Simulation summary

PBEsol run on Ti substituting for Ni at the Σ5 (210)[001] symmetric tilt grain boundary in fluorite NiSi2, one solute atom per 1.30 nm² (remark: not checked against measurements; the cut leaves faces that lie above the crystal's plain ones) finished: Rice-Wang strengthening energy per solute atom (positive = strengthening, negative = embrittling), solute in its most stable site on either fracture surface = -0.14 eV
HSE06 run on HfZrO4 (Pc, No. 7), defect pair of Y on the Hf site and La on the Zr site (Y_Hf–La_Zr), polar orthorhombic phase, Hf and Zr in alternate (001) planes, charge -1, spin 1/2, about C1 symmetry, nucleus: La with 8 O at 2.27 to 2.84 Å, part of the defect, 2.33 Å from the atom with the most spin (remark: this charge is never the stable one) finished: N↑ − N↓ in the atom's Voronoi cell = 0.030 electrons, site-projected net spin of s character (PAW sphere) = 0.003 electrons, l = 1 component of the spin population in the atom's PAW sphere = 0.019 electrons, atomic d spin population ρ_d (PAW sphere) = 0.006 electrons, f-electron spin density integrated over the atomic PAW sphere = 0.004 electrons
r2SCAN-D4/SMD//B3LYP-D4 run on the aqueous cleavage of the Hf-O bond of Hf(OH)3-OZr(OH)3 (a cluster model of doped or mixed HfO2) by acid hydrolysis with H3O⁺, 3 further explicit waters, etchant at 1 mol/L, hydrolysis (remark: this method missed its lab check; a lower path may exist; the metal has fewer neighbors than in many solids, so may react far more easily than its film; the metal may hold too few waters; ωB97M-V's barriers on metals are below measured ones; forms with a further bridge, which can be much lower, were left out) finished: Δ‡G at 25 °C (greatest increase from the reactants or any preceding local minimum) = 58.2 kJ/mol, log10 of the reaction rate per bond in 1/s from the Eyring equation at 25 °C with 1 M etchant = 2.6
DD-r2SCAN run on alpha-quartz SiO2, defect pair of As on the Si site and Al on the Si site (As_Si–Al_Si), global-minimum configuration found for each charge state (remark: the pair may not be bound; not checked against measurements) finished: V_rel (q = -2, E_F = VBM) = 26.5 Å3, relaxation volume of the defect with charge -2, electron chemical potential at the CBM = -14.9 Å3, linear strain dependence of the formation energy under in-plane biaxial tension on (001), defect charge -2, Fermi level pinned at the valence band edge = -77 meV/%, rate of change of the formation energy with uniaxial-stress tensile strain along [100], q = -2, Fermi energy at the valence band edge, lowest value over orientations = -56 meV/%, max ∂E_form/∂ε for [100] uniaxial stress, tension positive, maximum taken over orientations, charge state q = -2, ε_F = VBM = -11 meV/%
DD-RSH-CAM run on cubic BN, Er dopant on a B site (remark: not converged with the cell's size) finished: ZPL energy for electron capture by the +1 charge state = 5.90 eV, relaxation energy E_rel (electron capture, initial charge +1) = 0.75 eV, mean phonon energy ħω for electron capture at q = +1 = 96 meV, classical energy barrier to non-radiative electron capture by the defect in charge state +1 = 8.91 eV, luminescence band maximum for radiative capture of an electron by the defect with charge +1 = 5.15 eV, luminescence band width at 300 K for capture of an electron by the defect with charge +1 = 0.64 eV
LAK on r2SCAN geometries run on amorphous In-Ga mixed oxide with a molar In-to-Ga ratio of 2:1, O atom (bonded to 2 In and 2 Ga; 3.12 Å from the defect) at an O vacancy (charge 0; the missing O was bonded to 2 In and 2 Ga; nearest metals In at 1.7 Å, Ga at 1.7 Å, In at 2.1 Å, Ga at 2.9 Å and Ga at 3.6 Å) (remark: such values missed their lab check; a learned potential made the glass; includes a lasting rearrangement of the glass) finished: ¹⁷O C_Q = 1.75 MHz
PBEsol at r2SCAN's lattice run on C-type Y2O3, defect pair of H at an interstitial site and Hf on the Y site (H_i–Hf_Y), charge -1, C1 symmetry, local vibrational mode: the highest of 3 finished: harmonic vibrational wavenumber = 1116 cm⁻¹
HSE06 run on diamond (C), defect pair of S at a substitutional site and S at a substitutional site (S_C–S_C), charge -1, spin 1/2, about Cs symmetry, nucleus: S with 5 C at 1.79 to 1.92 Å and 1 S at 2.35 Å, part of the defect, 2.35 Å from the atom with the most spin (remark: the isotropic part lacks core polarization) finished: isotropic ³³S hyperfine constant = 99.9 MHz, ³³S anisotropic hf interaction constant b (A_parallel = a_iso + 2b) = 3.29 MHz
r2SCAN with HSE06 band edges + a polaron self-interaction correction run on InAlP2 (P-4m2, No. 115), Ag on the Al site (Ag_Al) (remark: may be too deep; less sure for a partly filled d or f shell; a charge may not be stable) finished: (-2/-1) CTL above the VBM = 1.15 eV, (-2/-1) CTL below the CBM = 1.12 eV
a mean-field microkinetic model on rev-vdW-DF2 (worse than guessing on published processes) run on Nb(N(CH3)2)5/Si2H6 thermal ALD of NbSi2 on Si-terminated NbSi2(10-12), doses: 10 Pa for 2 s then 100 Pa for 10 s, with 5 s purges (remark: this model missed its lab check; growth from the precursor alone may be false; the model has no sink for the precursor's carbon, so any that stays limits growth; saturation is unsure, as dense layers rebuild the surface; no growth of NbSi2, with solid C favoured; that may be false, as this functional puts deposition too far uphill) finished: net Nb loading per cycle at T = 300 °C = 0.00 atoms/nm², net Si loading per cycle at T = 300 °C = 0.0051 atoms/nm²
PBEsol ΔSCF on r2SCAN+rVV10 geometries run on clean Pd(111), Mo atom (bonded to 2 O and 2 Cl, and to Pd of the surface) of intact adsorbed MoO2Cl2, coverage = 0.95/nm2 (remark: not checked against measurements; at best metastable, as a reacted form is lower; less sure for a transition metal in a compound) finished: Mo 3d5/2 CLS (reference: Mo bonded to 2 O and 2 Cl in MoO2Cl2 gas, adsorbate-free surface WF added) = -4.10 eV
PBE0-D3(BJ)//ωB97X-D3(BJ) run on gas-phase dissociation IrCp(CO)(thf) → Ir(CO)(thf) + Cp, thf: tetrahydrofuran (remark: not checked against measurements) finished: D_0 = 2.85 eV